Relaxed structures from a DFT study of an As vacancy near the interface of pseudomorphic Al0.25Ga0.75As on GaAs(001)

They can include metastable forms and reference structures, such as a clean host or a free molecule. Learned potentials proposed many of the starting structures, and made any amorphous part.

A periodic cell (Al12As95Ga84, charge -4, net moment 1 μB), relaxed in r2SCAN:
191
Lattice="11.3359 0 0 0 11.3359 0 0 0 34.0223" pbc="T T T"
As 1.399 1.431 0.703
As 7.067 1.429 0.704
As 4.239 4.27 0.707
As 9.907 4.269 0.707
As 1.399 7.097 0.704
As 7.066 7.098 0.704
As 4.24 9.938 0.707
As 9.905 9.937 0.706
Ga 2.822 0.025 2.129
Ga 8.489 0.023 2.132
Ga 5.657 2.856 2.131
Ga 11.326 2.857 2.131
Ga 2.822 5.691 2.132
Ga 8.49 5.691 2.13
Ga 5.657 8.524 2.132
Ga 11.323 8.523 2.129
As 4.234 1.445 3.55
As 9.902 1.444 3.549
As 7.067 4.279 3.547
As 4.234 7.113 3.55
As 1.397 9.949 3.543
As 1.399 4.279 3.551
As 9.901 7.112 3.55
As 7.068 9.946 3.552
Ga 5.65 0.031 4.978
Ga 11.319 0.031 4.975
Ga 2.818 2.866 4.979
Ga 8.486 2.867 4.974
Ga 5.652 5.699 4.975
Ga 11.319 5.7 4.978
Ga 2.814 8.539 4.969
Ga 8.487 8.534 4.979
As 1.394 1.45 6.389
As 7.064 1.454 6.387
As 4.23 4.29 6.391
As 9.896 4.286 6.388
As 1.393 7.13 6.384
As 7.06 7.12 6.39
As 4.22 9.957 6.385
As 9.9 9.956 6.391
Ga 2.807 0.037 7.828
Ga 8.481 0.041 7.82
Ga 5.646 2.871 7.82
Ga 11.313 2.871 7.821
Ga 2.812 5.72 7.815
Ga 8.482 5.708 7.821
Ga 5.634 8.54 7.815
Ga 11.317 8.545 7.827
As 4.221 1.462 9.227
As 9.899 1.452 9.229
As 1.388 4.311 9.21
As 7.059 4.292 9.226
As 4.219 7.132 9.238
As 9.889 7.131 9.227
As 1.397 9.955 9.242
As 7.041 9.964 9.209
Ga 2.796 2.895 10.645
Ga 8.454 8.553 10.645
Ga 5.627 0.032 10.668
Ga 11.313 0.036 10.684
Ga 8.476 2.873 10.661
Ga 5.639 5.71 10.665
Ga 11.317 5.723 10.668
Ga 2.807 8.542 10.703
As 1.387 1.503 12.043
As 9.844 9.96 12.043
As 7.049 1.457 12.054
As 4.215 4.301 12.069
As 9.891 4.299 12.055
As 1.356 7.147 12.105
As 7.046 7.132 12.069
As 4.202 9.991 12.104
Ga 8.519 0.108 13.515
Ga 11.236 2.824 13.515
Ga 5.649 2.877 13.491
Ga 2.79 5.712 13.515
Ga 8.466 5.694 13.492
Ga 5.631 8.553 13.515
Ga 2.738 0.096 13.552
Ga 11.246 8.607 13.554
As 4.258 1.468 14.893
As 1.407 4.23 14.89
As 7.093 4.248 14.894
As 4.204 7.137 14.937
As 9.873 7.083 14.893
Ga 1.459 9.884 14.866
As 7.111 9.934 14.891
As 10.081 1.26 14.966
Ga 8.59 2.747 16.21
Ga 5.666 0 16.286
Ga 0.001 5.671 16.286
Ga 5.661 5.675 16.297
Ga 2.776 2.771 16.378
Ga 2.756 8.581 16.411
Ga 8.565 8.56 16.379
As 1.298 1.2 17.52
As 10.131 10.036 17.526
As 7.13 1.391 17.69
As 4.257 4.235 17.707
As 9.944 4.205 17.69
As 7.1 7.077 17.708
As 1.412 7.041 17.769
As 4.295 9.922 17.769
Ga 0.093 2.719 19.004
Ga 8.608 11.236 19.006
Ga 2.802 0.063 19.054
Ga 5.695 2.804 19.09
Ga 2.835 5.622 19.138
Ga 8.526 5.634 19.09
Ga 5.707 8.493 19.138
Ga 11.266 8.527 19.056
As 4.269 1.398 20.534
As 9.939 1.388 20.491
As 1.414 4.183 20.531
As 7.098 4.229 20.53
As 4.258 7.069 20.544
As 9.929 7.058 20.535
As 1.424 9.903 20.503
As 7.143 9.912 20.533
Ga 2.85 2.805 21.939
Ga 8.529 2.795 21.908
Al 0.01 5.63 21.919
Al 5.677 5.647 21.934
Ga 2.825 8.499 21.922
Ga 8.519 8.474 21.94
Al 0.011 11.313 21.905
Al 5.692 11.313 21.919
As 1.418 1.386 23.364
As 7.096 1.396 23.36
As 4.26 4.236 23.37
As 9.926 4.226 23.36
As 1.417 7.06 23.356
As 7.087 7.062 23.371
As 4.262 9.905 23.356
As 9.937 9.904 23.364
Ga 0.006 2.811 24.769
Ga 5.678 2.815 24.77
Ga 8.508 5.644 24.77
Ga 2.836 5.654 24.771
Ga 0.007 8.482 24.77
Ga 5.668 8.486 24.771
Ga 2.84 11.315 24.77
Ga 8.511 11.316 24.769
As 4.251 1.403 26.205
As 9.919 1.401 26.208
As 1.415 4.237 26.205
As 7.085 4.236 26.209
As 4.248 7.073 26.209
As 9.918 7.069 26.205
As 1.419 9.902 26.208
As 7.083 9.906 26.205
Ga 2.833 2.824 27.617
Ga 8.502 2.821 27.62
Al 5.665 5.656 27.614
Al 11.333 5.655 27.614
Ga 2.832 8.491 27.623
Ga 8.499 8.49 27.617
Al -0.001 11.322 27.614
Al 5.666 11.324 27.614
As 1.407 1.407 29.042
As 7.074 1.407 29.044
As 4.246 4.248 29.043
As 9.914 4.247 29.044
As 1.405 7.074 29.045
As 7.074 7.076 29.043
As 4.247 9.916 29.045
As 9.914 9.914 29.043
Ga 2.829 0.001 30.461
Ga 8.497 -0.001 30.46
Ga 5.663 2.834 30.46
Ga 11.332 2.833 30.46
Ga 2.829 5.668 30.461
Ga 8.496 5.668 30.461
Ga 5.663 8.502 30.461
Ga 11.331 8.501 30.461
As 4.24 1.423 31.892
As 9.908 1.422 31.891
As 1.406 4.256 31.89
As 7.074 4.256 31.891
As 4.24 7.09 31.891
As 9.908 7.09 31.892
As 1.406 9.924 31.891
As 7.074 9.924 31.891
Al 5.659 0.009 33.304
Al 11.326 0.009 33.305
Ga 2.826 2.845 33.31
Ga 8.494 2.845 33.311
Al 5.658 5.677 33.305
Al 11.326 5.677 33.304
Ga 2.826 8.513 33.311
Ga 8.493 8.513 33.311

A periodic cell (Al12As95Ga84, charge -4, net moment 1 μB), relaxed in r2SCAN:
191
Lattice="11.3359 0 0 0 11.3359 0 0 0 34.0223" pbc="T T T"
As 1.428 1.4 0.704
As 7.096 1.399 0.704
As 4.268 4.24 0.707
As 9.936 4.239 0.707
As 1.428 7.066 0.703
As 7.096 7.068 0.704
As 4.27 9.907 0.706
As 9.935 9.907 0.707
Ga 0.022 2.823 2.132
Ga 5.689 2.822 2.131
Ga 2.854 5.657 2.132
Ga 8.523 5.658 2.13
Ga 0.021 8.488 2.129
Ga 5.69 8.491 2.131
Ga 2.856 11.326 2.129
Ga 8.522 11.325 2.132
As 4.278 1.4 3.55
As 9.946 1.399 3.55
As 7.111 4.234 3.547
As 4.277 7.068 3.549
As 1.445 9.9 3.542
As 1.442 4.235 3.551
As 9.945 7.067 3.55
As 7.11 9.903 3.551
Ga 2.865 2.818 4.977
Ga 8.532 2.819 4.975
Ga 0.03 5.653 4.98
Ga 5.698 5.651 4.974
Ga 2.865 8.487 4.974
Ga 8.534 8.487 4.977
Ga 0.034 11.315 4.969
Ga 5.697 11.32 4.979
As 1.453 1.387 6.384
As 7.122 1.396 6.389
As 4.287 4.231 6.388
As 9.953 4.227 6.391
As 1.452 7.067 6.389
As 7.118 7.062 6.387
As 4.282 9.897 6.39
As 9.962 9.896 6.385
Ga 0.037 2.8 7.814
Ga 5.703 2.812 7.82
Ga 2.872 5.648 7.82
Ga 8.54 5.649 7.82
Ga 0.042 8.483 7.827
Ga 5.704 8.479 7.82
Ga 2.869 11.31 7.827
Ga 8.551 11.315 7.814
As 4.294 1.388 9.227
As 9.964 1.386 9.237
As 1.46 4.208 9.209
As 7.125 4.226 9.225
As 4.284 7.066 9.229
As 9.962 7.057 9.227
As 1.451 9.899 9.241
As 7.143 9.89 9.21
Ga 0.049 5.62 10.644
Ga 5.727 11.298 10.644
Ga 2.864 2.794 10.668
Ga 8.542 2.806 10.665
Ga 5.705 5.643 10.661
Ga 2.868 8.48 10.684
Ga 8.555 8.484 10.669
Ga 0.038 11.309 10.702
As 1.456 7.01 12.042
As 4.336 9.891 12.043
As 1.486 1.369 12.103
As 7.133 1.381 12.069
As 4.289 4.215 12.054
As 9.964 4.213 12.069
As 7.131 7.057 12.054
As 9.979 9.859 12.105
Ga 0.049 2.798 13.514
Ga 5.71 2.816 13.491
Ga 8.526 5.632 13.491
Ga 2.94 5.686 13.515
Ga 5.656 8.402 13.515
Ga 2.928 11.242 13.55
Ga 8.544 11.293 13.514
Ga 0.103 8.412 13.552
As 4.3 1.426 14.892
As 9.967 1.373 14.935
As 1.432 4.277 14.89
As 7.082 4.258 14.894
As 9.914 7.04 14.893
As 7.063 9.908 14.89
Ga 1.38 9.962 14.864
As 4.092 7.248 14.966
Ga 5.58 5.756 16.206
Ga 2.832 2.832 16.29
Ga 8.507 2.828 16.301
Ga 8.504 8.504 16.289
Ga 0.056 5.731 16.375
Ga 0.074 11.262 16.405
Ga 5.603 11.278 16.375
As 1.527 7.292 17.529
As 4.037 9.805 17.523
As 7.064 1.42 17.707
As 4.228 4.299 17.69
As 9.913 4.269 17.707
As 7.035 7.106 17.689
As 1.414 1.458 17.769
As 9.877 9.92 17.769
Ga 2.736 5.774 19.007
Ga 5.552 8.593 19.004
Ga 8.453 0.002 19.138
Ga 5.637 2.861 19.089
Ga 11.326 2.875 19.139
Ga 8.467 5.692 19.089
Ga 0.024 8.435 19.057
Ga 2.894 11.304 19.055
As 4.231 1.435 20.534
As 9.901 1.425 20.544
As 1.41 4.31 20.533
As 7.062 4.264 20.53
As 4.223 7.103 20.492
As 9.89 7.095 20.535
As 1.398 9.928 20.505
As 7.015 9.915 20.531
Al 5.638 0.017 21.938
Ga 8.48 2.844 21.937
Ga 2.812 2.86 21.921
Al 5.63 5.693 21.908
Al 11.306 5.686 21.939
Ga 2.81 8.514 21.905
Ga 8.462 8.512 21.92
Al 11.329 11.33 21.921
As 1.396 1.423 23.357
As 7.063 1.421 23.371
As 4.236 4.268 23.361
As 9.901 4.259 23.372
As 1.396 7.097 23.364
As 7.053 7.086 23.361
As 4.225 9.926 23.364
As 9.898 9.925 23.356
Ga 2.812 0.006 24.769
Ga 8.488 0.002 24.772
Ga 5.648 2.844 24.771
Ga 11.319 2.834 24.772
Ga 2.813 5.677 24.769
Ga 8.477 5.674 24.771
Ga 5.644 8.509 24.769
Ga 11.316 8.51 24.769
As 4.236 1.417 26.205
As 9.906 1.414 26.209
As 1.403 4.25 26.205
As 7.069 4.251 26.21
As 4.234 7.086 26.208
As 9.903 7.085 26.205
As 1.399 9.921 26.208
As 7.07 9.917 26.205
Al 5.655 -0.001 27.612
Ga 2.822 2.833 27.619
Ga 8.49 2.832 27.619
Al 5.653 5.668 27.615
Al 11.322 5.666 27.612
Ga 2.819 8.503 27.619
Ga 8.489 8.501 27.619
Al 11.323 11.334 27.618
As 1.407 1.407 29.045
As 7.074 1.406 29.043
As 4.246 4.247 29.044
As 9.915 4.247 29.044
As 1.405 7.074 29.043
As 7.074 7.075 29.044
As 4.246 9.916 29.043
As 9.914 9.914 29.045
Ga -0.001 2.829 30.461
Ga 5.667 2.83 30.46
Ga 2.832 5.664 30.46
Ga 8.5 5.664 30.461
Ga 5.667 8.498 30.46
Ga 11.335 8.497 30.462
Ga 2.833 11.332 30.462
Ga 8.5 11.332 30.461
As 4.255 1.407 31.891
As 9.923 1.407 31.891
As 1.421 4.241 31.891
As 7.089 4.241 31.892
As 4.254 7.075 31.89
As 9.922 7.074 31.892
As 1.421 9.909 31.891
As 7.089 9.909 31.891
Ga 2.844 2.827 33.31
Ga 8.512 2.826 33.311
Al 0.008 5.658 33.305
Al 5.676 5.659 33.305
Ga 2.844 8.494 33.311
Ga 8.511 8.494 33.311
Al 0.008 11.327 33.305
Al 5.677 11.327 33.304

A periodic cell (Al12As95Ga84, charge -3), relaxed in r2SCAN:
191
Lattice="11.3359 0 0 0 11.3359 0 0 0 34.0223" pbc="T T T"
As 1.413 1.414 0.703
As 7.082 1.414 0.703
As 4.253 4.255 0.702
As 9.922 4.254 0.703
As 1.413 7.083 0.703
As 7.081 7.082 0.703
As 4.255 9.921 0.702
As 9.92 9.924 0.702
Ga 8.501 0.001 2.138
Ga -0.001 2.834 2.137
Ga 5.667 2.834 2.135
Ga 2.833 5.668 2.137
Ga 8.501 5.668 2.135
Ga 5.667 8.501 2.138
Ga 11.335 8.505 2.134
Ga 2.833 11.333 2.134
As 4.25 1.415 3.543
As 9.919 1.417 3.549
As 1.415 4.252 3.548
As 7.083 4.252 3.546
As 4.25 7.085 3.548
As 9.919 7.086 3.543
As 1.415 9.92 3.546
As 7.083 9.919 3.547
Ga 0.004 0.004 4.985
Ga 5.664 0 4.982
Ga 2.832 2.828 4.981
Ga 8.5 2.835 4.983
Ga 0 5.674 4.981
Ga 5.667 5.667 4.984
Ga 2.828 8.498 4.984
Ga 8.504 8.502 4.981
As 1.413 1.424 6.396
As 7.083 1.415 6.386
As 4.25 4.243 6.384
As 9.918 4.259 6.384
As 1.418 7.078 6.396
As 7.084 7.087 6.386
As 4.239 9.924 6.384
As 9.928 9.914 6.384
Ga 5.661 2.827 7.829
Ga 0.001 2.859 7.838
Ga 2.83 5.643 7.837
Ga 8.506 5.675 7.829
Ga 0.008 8.505 7.838
Ga 5.658 8.505 7.818
Ga 2.823 11.333 7.838
Ga 8.509 11.333 7.818
As 4.24 1.421 9.237
As 9.917 1.432 9.215
As 7.083 4.251 9.224
As 4.25 7.07 9.215
As 9.927 7.081 9.236
As 1.416 9.919 9.247
As 7.083 9.919 9.205
As 1.416 4.251 9.273
Ga 11.322 0.03 10.678
Ga 2.8 2.78 10.728
Ga 8.505 2.843 10.668
Ga 0.032 5.722 10.727
Ga 5.662 5.659 10.667
Ga 2.845 8.472 10.678
Ga 8.5 8.51 10.654
Ga 5.666 11.329 10.655
As 4.266 9.91 12.035
As 9.9 9.928 12.034
As 7.061 1.441 12.06
As 9.944 4.237 12.076
As 4.224 4.266 12.077
As 7.106 7.061 12.059
As 1.471 1.287 12.156
As 1.361 7.214 12.156
Ga 8.514 0.019 13.45
Ga 0.022 2.761 13.478
Ga 5.614 2.814 13.512
Ga 2.811 5.741 13.478
Ga 8.554 5.69 13.512
Ga 5.653 8.483 13.45
Ga 0.227 9.037 13.729
Ga 2.605 10.801 13.731
As 4.165 1.31 14.797
As 10.003 7.194 14.796
As 10.046 1.259 14.914
As 1.417 4.251 14.87
As 7.085 4.251 14.87
As 4.12 7.245 14.915
As 7.085 9.918 14.863
Ga 2.558 9.144 16.075
Ga 0.275 10.702 16.073
Ga 2.818 2.753 16.249
Ga 8.577 2.789 16.249
Ga 5.592 5.715 16.245
Ga 0.016 5.751 16.245
Ga 5.658 0.036 16.254
Ga 8.512 8.467 16.257
As 1.355 1.28 17.581
As 1.475 7.22 17.58
As 7.102 1.433 17.677
As 4.217 4.241 17.657
As 9.957 4.266 17.657
As 7.065 7.068 17.677
As 9.895 9.888 17.703
As 4.28 9.955 17.705
Ga 0.032 2.785 19.012
Ga 2.801 5.72 19.011
Ga 2.847 0.043 19.066
Ga 8.502 -0.001 19.079
Ga 5.664 2.853 19.066
Ga 8.506 5.651 19.065
Ga 5.668 8.503 19.081
Ga 11.323 8.46 19.066
As 4.257 1.44 20.528
As 9.93 1.422 20.505
As 1.417 4.252 20.471
As 7.086 4.252 20.518
As 4.241 7.081 20.506
As 9.912 7.064 20.529
As 1.417 9.92 20.494
As 7.085 9.918 20.53
Al 5.664 0.003 21.92
Ga 8.509 2.828 21.914
Ga 2.833 2.862 21.907
Al 0.002 5.644 21.905
Al 5.663 5.675 21.911
Ga 2.824 8.508 21.904
Ga 8.507 8.501 21.924
Al 0.01 11.332 21.903
As 1.417 1.422 23.343
As 1.412 7.076 23.343
As 7.085 1.413 23.355
As 9.923 4.248 23.358
As 4.255 4.263 23.358
As 7.08 7.083 23.356
As 4.247 9.922 23.352
As 9.931 9.924 23.353
Ga 2.83 0.004 24.758
Ga 0.002 2.828 24.763
Ga 5.669 2.836 24.761
Ga 2.833 5.675 24.763
Ga 8.502 5.667 24.762
Ga 0.005 8.499 24.759
Ga 5.665 8.505 24.762
Ga 8.506 11.334 24.762
As 4.25 1.419 26.198
As 9.92 1.416 26.203
As 1.418 4.251 26.199
As 7.086 4.251 26.201
As 4.249 7.089 26.203
As 9.919 7.086 26.198
As 1.418 9.919 26.2
As 7.086 9.919 26.199
Al 5.668 0.002 27.606
Ga 2.835 2.835 27.614
Ga 8.503 2.834 27.615
Al 0 5.668 27.607
Al 5.668 5.669 27.608
Ga 2.834 8.505 27.617
Ga 8.502 8.502 27.614
Al 0.001 11.334 27.609
As 1.414 1.414 29.039
As 7.081 1.414 29.04
As 4.255 4.255 29.039
As 9.923 4.255 29.039
As 1.413 7.082 29.04
As 7.082 7.082 29.039
As 4.256 9.925 29.04
As 9.922 9.922 29.04
Ga 2.834 0.001 30.461
Ga 8.501 0 30.46
Ga 0 2.834 30.46
Ga 5.668 2.834 30.46
Ga 2.833 5.668 30.46
Ga 8.502 5.668 30.46
Ga -0.001 8.501 30.461
Ga 5.668 8.503 30.46
As 4.25 1.419 31.886
As 9.918 1.418 31.884
As 1.417 4.25 31.885
As 7.085 4.25 31.885
As 4.25 7.086 31.884
As 9.917 7.086 31.886
As 1.418 9.918 31.885
As 7.085 9.918 31.885
Al -0.001 0.001 33.303
Al 5.668 0 33.304
Ga 2.833 2.834 33.315
Ga 8.502 2.834 33.314
Al 0 5.668 33.305
Al 5.667 5.669 33.304
Ga 2.834 8.501 33.313
Ga 8.501 8.502 33.314

A periodic cell (Al12As95Ga84, charge -3), relaxed in r2SCAN:
191
Lattice="11.3359 0 0 0 11.3359 0 0 0 34.0223" pbc="T T T"
As 1.412 1.415 0.702
As 7.082 1.414 0.703
As 4.254 4.255 0.703
As 9.922 4.254 0.703
As 1.415 7.081 0.702
As 7.081 7.082 0.703
As 4.254 9.922 0.703
As 9.922 9.922 0.703
Ga 2.83 0 2.134
Ga 8.501 0 2.137
Ga 5.668 2.834 2.135
Ga 11.335 2.834 2.138
Ga 2.834 5.668 2.138
Ga 8.501 5.668 2.135
Ga 0.002 8.502 2.134
Ga 5.668 8.502 2.138
As 4.249 1.415 3.543
As 9.919 1.416 3.548
As 1.416 4.252 3.547
As 7.084 4.251 3.546
As 4.251 7.085 3.548
As 9.921 7.085 3.543
As 1.416 9.919 3.546
As 7.084 9.919 3.548
Ga 2.833 2.831 4.981
Ga 8.5 2.834 4.983
Ga 0 5.671 4.982
Ga 5.669 5.668 4.984
Ga 2.837 8.507 4.984
Ga 8.507 8.503 4.981
Ga 5.662 11.335 4.981
Ga 11.332 11.331 4.985
As 1.422 1.406 6.383
As 7.077 1.417 6.384
As 4.249 4.25 6.386
As 9.92 4.251 6.386
As 1.412 7.096 6.384
As 7.092 7.085 6.384
As 4.258 9.916 6.396
As 9.911 9.921 6.396
Ga 0.002 2.825 7.818
Ga 5.661 2.828 7.829
Ga 2.831 5.676 7.818
Ga 8.508 5.673 7.829
Ga 0.003 8.511 7.838
Ga 5.693 8.504 7.837
Ga 2.83 11.326 7.838
Ga 8.476 11.333 7.837
As 4.255 1.408 9.236
As 9.904 1.417 9.215
As 1.417 4.25 9.205
As 7.085 4.251 9.224
As 4.265 7.084 9.215
As 9.914 7.094 9.236
As 1.417 9.919 9.247
As 7.085 9.919 9.273
Ga 11.306 0.012 10.679
Ga 2.826 2.833 10.655
Ga 8.493 2.829 10.668
Ga 0.007 5.667 10.654
Ga 5.676 5.672 10.667
Ga 2.863 8.489 10.678
Ga 8.556 8.535 10.727
Ga 5.614 11.303 10.727
As 1.408 1.433 12.035
As 1.425 7.067 12.033
As 7.099 1.391 12.077
As 4.275 4.229 12.059
As 9.895 4.273 12.059
As 7.07 7.11 12.076
As 10.048 9.864 12.156
As 4.123 9.973 12.155
Ga 2.853 5.682 13.45
Ga 5.646 2.781 13.512
Ga 11.317 2.82 13.45
Ga 8.522 5.721 13.512
Ga 5.595 8.524 13.478
Ga 8.575 11.313 13.478
Ga 0.535 8.729 13.729
Ga 2.301 11.105 13.729
As 4.142 1.333 14.797
As 10.025 7.171 14.796
As 10.078 1.288 14.915
As 1.417 4.251 14.863
As 7.085 4.25 14.87
As 4.09 7.216 14.914
As 7.085 9.919 14.87
Ga 2.19 8.784 16.073
Ga 0.637 11.06 16.078
Ga 8.549 2.759 16.249
Ga 5.621 5.745 16.244
Ga 8.584 8.518 16.249
Ga 5.585 11.32 16.246
Ga 2.869 2.825 16.258
Ga 11.3 5.679 16.254
As 4.116 9.862 17.581
As 10.055 9.982 17.582
As 1.448 1.443 17.705
As 7.07 1.38 17.657
As 9.904 4.236 17.677
As 4.268 4.272 17.677
As 1.381 7.059 17.703
As 7.095 7.12 17.657
Ga 5.617 8.536 19.011
Ga 8.551 11.305 19.012
Ga 2.877 0.015 19.066
Ga 0.002 2.836 19.08
Ga 5.685 2.831 19.066
Ga 2.833 5.671 19.079
Ga 8.483 5.673 19.066
Ga 11.293 8.49 19.066
As 4.272 1.425 20.529
As 9.915 1.408 20.505
As 1.418 4.254 20.53
As 7.085 4.251 20.518
As 4.255 7.097 20.505
As 9.896 7.081 20.528
As 1.417 9.921 20.494
As 7.084 9.921 20.472
Al 5.692 0 21.906
Ga 2.835 2.831 21.924
Ga 8.508 2.828 21.914
Al 5.661 5.675 21.911
Al 11.333 5.675 21.92
Ga 2.828 8.513 21.904
Ga 8.475 8.504 21.908
Al 0.005 11.328 21.903
As 4.261 9.925 23.344
As 9.915 9.92 23.343
As 1.413 1.407 23.354
As 7.089 1.414 23.358
As 4.253 4.258 23.356
As 9.923 4.253 23.356
As 1.415 7.091 23.353
As 7.073 7.082 23.359
Ga 8.508 -0.001 24.763
Ga 0.002 2.831 24.762
Ga 5.669 2.836 24.762
Ga 2.831 5.673 24.762
Ga 8.501 5.668 24.762
Ga 5.662 8.504 24.763
Ga 11.332 8.507 24.759
Ga 2.838 11.332 24.759
As 4.251 1.418 26.198
As 9.921 1.417 26.203
As 1.417 4.251 26.199
As 7.086 4.251 26.202
As 4.247 7.088 26.203
As 9.918 7.087 26.198
As 1.418 9.919 26.201
As 7.086 9.919 26.199
Al 0.003 0 27.61
Al 5.668 0.001 27.607
Ga 2.835 2.834 27.614
Ga 8.502 2.834 27.616
Al -0.001 5.669 27.607
Al 5.667 5.669 27.608
Ga 2.831 8.503 27.617
Ga 8.501 8.502 27.614
As 1.415 1.415 29.041
As 7.081 1.413 29.04
As 4.255 4.255 29.04
As 9.923 4.255 29.04
As 1.411 7.081 29.041
As 7.081 7.082 29.04
As 4.254 9.924 29.039
As 9.923 9.922 29.04
Ga 2.835 0.001 30.461
Ga 8.502 -0.001 30.46
Ga 0 2.835 30.46
Ga 5.668 2.834 30.46
Ga 2.833 5.668 30.46
Ga 8.502 5.668 30.46
Ga 5.668 8.503 30.46
Ga 11.335 8.502 30.461
As 4.25 1.418 31.886
As 9.918 1.418 31.884
As 1.417 4.25 31.885
As 7.085 4.25 31.885
As 4.25 7.086 31.884
As 9.917 7.086 31.886
As 1.418 9.918 31.885
As 7.085 9.918 31.886
Al -0.001 0 33.303
Al 5.668 0 33.305
Ga 2.833 2.835 33.314
Ga 8.502 2.834 33.314
Al 0 5.668 33.304
Al 5.667 5.669 33.304
Ga 2.835 8.502 33.313
Ga 8.501 8.502 33.315

A periodic cell (Al12As95Ga84, charge -3), relaxed in r2SCAN:
191
Lattice="11.3359 0 0 0 11.3359 0 0 0 34.0223" pbc="T T T"
As 1.399 1.431 0.704
As 7.067 1.429 0.705
As 4.238 4.27 0.705
As 9.907 4.27 0.705
As 1.399 7.097 0.705
As 7.067 7.098 0.705
As 4.24 9.938 0.704
As 9.905 9.937 0.704
Ga 2.817 0.019 2.131
Ga 8.484 0.017 2.134
Ga 5.65 2.851 2.133
Ga 11.319 2.852 2.134
Ga 2.817 5.685 2.135
Ga 8.485 5.685 2.133
Ga 5.651 8.519 2.134
Ga 11.317 8.519 2.132
As 4.229 1.439 3.545
As 9.897 1.439 3.544
As 1.395 4.273 3.547
As 7.062 4.274 3.542
As 4.229 7.107 3.545
As 9.896 7.107 3.545
As 1.392 9.944 3.538
As 7.062 9.941 3.547
Ga 5.643 0.024 4.978
Ga 11.312 0.024 4.975
Ga 2.81 2.857 4.979
Ga 8.477 2.858 4.973
Ga 5.644 5.691 4.975
Ga 11.312 5.693 4.978
Ga 2.805 8.53 4.969
Ga 8.479 8.526 4.979
As 1.387 1.443 6.383
As 7.057 1.447 6.381
As 4.223 4.282 6.384
As 9.889 4.278 6.381
As 1.386 7.122 6.379
As 7.053 7.113 6.384
As 4.213 9.949 6.379
As 9.893 9.948 6.383
Ga 2.799 0.028 7.827
Ga 8.473 0.032 7.82
Ga 5.637 2.862 7.82
Ga 11.304 2.863 7.82
Ga 2.804 5.71 7.814
Ga 8.473 5.699 7.82
Ga 5.625 8.532 7.814
Ga 11.308 8.536 7.827
As 9.891 1.444 9.225
As 4.213 1.454 9.222
As 1.38 4.302 9.205
As 7.051 4.284 9.221
As 4.212 7.124 9.233
As 9.882 7.122 9.222
As 1.389 9.946 9.237
As 7.034 9.956 9.205
Ga 2.789 2.888 10.644
Ga 8.447 8.546 10.644
Ga 5.621 0.026 10.666
Ga 11.307 0.029 10.683
Ga 8.47 2.866 10.661
Ga 5.633 5.703 10.664
Ga 11.31 5.715 10.666
Ga 2.8 8.535 10.701
As 1.382 1.497 12.039
As 9.839 9.954 12.039
As 7.043 1.451 12.051
As 4.21 4.295 12.066
As 9.885 4.293 12.05
As 1.351 7.139 12.099
As 7.04 7.126 12.066
As 4.197 9.985 12.099
Ga 2.736 0.092 13.55
Ga 8.515 0.104 13.514
Ga 11.233 2.82 13.514
Ga 5.646 2.873 13.491
Ga 2.787 5.708 13.514
Ga 8.463 5.69 13.491
Ga 5.628 8.549 13.514
Ga 11.243 8.601 13.55
As 4.255 1.466 14.891
As 1.404 4.227 14.889
As 7.09 4.246 14.893
As 4.201 7.135 14.935
As 9.87 7.081 14.891
Ga 1.457 9.879 14.862
As 7.109 9.932 14.889
As 10.079 1.256 14.963
Ga 8.59 2.746 16.21
Ga 5.666 0 16.285
Ga 0.001 5.671 16.285
Ga 5.662 5.675 16.297
Ga 2.775 2.771 16.379
Ga 2.756 8.581 16.412
Ga 8.566 8.561 16.379
As 1.298 1.202 17.525
As 10.134 10.039 17.524
As 7.13 1.392 17.69
As 4.258 4.236 17.707
As 9.945 4.207 17.69
As 7.101 7.079 17.707
As 1.412 7.041 17.769
As 4.296 9.924 17.77
Ga 0.096 2.725 19.005
Ga 8.612 11.241 19.005
Ga 2.806 0.067 19.055
Ga 5.699 2.808 19.089
Ga 2.839 5.626 19.137
Ga 8.529 5.638 19.089
Ga 5.711 8.498 19.138
Ga 11.27 8.531 19.055
As 4.274 1.403 20.538
As 9.943 1.394 20.494
As 1.419 4.189 20.535
As 7.103 4.234 20.533
As 4.263 7.074 20.546
As 9.934 7.063 20.537
As 1.43 9.907 20.506
As 7.148 9.917 20.535
Ga 2.856 2.812 21.94
Ga 8.535 2.802 21.908
Al 0.017 5.638 21.919
Al 5.683 5.654 21.934
Ga 2.832 8.505 21.922
Ga 8.525 8.481 21.94
Al 0.017 11.32 21.905
Al 5.7 11.32 21.919
As 1.425 1.393 23.368
As 7.103 1.404 23.364
As 4.267 4.243 23.375
As 9.933 4.235 23.364
As 1.424 7.067 23.36
As 7.094 7.07 23.375
As 4.27 9.913 23.36
As 9.944 9.912 23.368
Ga 0.013 2.819 24.77
Ga 5.685 2.822 24.771
Ga 2.843 5.662 24.772
Ga 8.515 5.652 24.771
Ga 0.014 8.49 24.771
Ga 5.675 8.494 24.772
Ga 2.847 11.323 24.771
Ga 8.518 11.324 24.77
As 4.258 1.412 26.209
As 9.927 1.41 26.213
As 1.423 4.245 26.209
As 7.093 4.244 26.214
As 4.255 7.082 26.213
As 9.925 7.079 26.209
As 1.427 9.91 26.213
As 7.092 9.914 26.209
Ga 2.84 2.83 27.619
Ga 8.508 2.828 27.622
Al 0.005 5.664 27.615
Al 5.673 5.664 27.615
Ga 2.839 8.498 27.625
Ga 8.506 8.497 27.619
Al 0.007 11.33 27.615
Al 5.673 11.332 27.615
As 1.414 1.415 29.047
As 7.081 1.414 29.048
As 4.254 4.256 29.047
As 9.922 4.256 29.048
As 1.412 7.082 29.049
As 7.081 7.083 29.048
As 4.255 9.925 29.049
As 9.922 9.923 29.047
Ga 2.832 0.003 30.464
Ga 8.5 0.002 30.463
Ga 5.666 2.837 30.464
Ga 11.334 2.836 30.463
Ga 2.832 5.671 30.464
Ga 8.499 5.671 30.464
Ga 5.666 8.505 30.464
Ga 11.333 8.504 30.464
As 4.243 1.426 31.891
As 9.911 1.426 31.89
As 1.41 4.258 31.89
As 7.078 4.259 31.89
As 4.242 7.094 31.891
As 9.91 7.094 31.891
As 1.41 9.927 31.89
As 7.078 9.926 31.89
Al 5.659 0.01 33.305
Al 11.326 0.01 33.305
Ga 2.824 2.845 33.313
Ga 8.493 2.844 33.314
Al 5.658 5.678 33.306
Al 11.327 5.677 33.305
Ga 2.824 8.512 33.315
Ga 8.492 8.512 33.313
